Computed values

Ru_1 on clean AlN(10-10)
functional: r²SCAN+rVV10
remark: functionals disagree on its spin
d(ad–N), shortest, most stable site: 2.19 Å
adsorption height at the most stable site, measured from the clean surface's topmost atom: 1.54 Å
q_Bader at the most stable adsorption site: -0.20 e
Hirshfeld spin moment (absolute value) of the adsorbed atom at its global-minimum adsorption site: 2.08 Bohr magnetons

Ir_1 on clean GaN(10-10)
functional: r²SCAN+rVV10
nearest-neighbour distance to N at the saddle point for the most facile hop: 1.88 Å
vertical distance above the clean surface's outermost atom at the saddle of the minimum-barrier hop: 1.59 Å
q_Bader at the saddle point of the easiest hop: -0.12 e
magnitude of the adatom's Hirshfeld spin moment at the transition state of the lowest-barrier hop: 0.90 Bohr magnetons

one Ru atom coadsorbed with 0.25 monolayer of N on Cu(100)
functional: r²SCAN+rVV10
remark: the added element's arrangement is assumed
nearest-neighbour distance to N at the saddle point for the most facile hop: 1.81 Å
vertical distance above the clean surface's outermost atom at the saddle of the minimum-barrier hop: 1.36 Å
q_Bader at the saddle point of the easiest hop: 0.41 e
magnitude of the adatom's Hirshfeld spin moment at the transition state of the lowest-barrier hop: 2.07 Bohr magnetons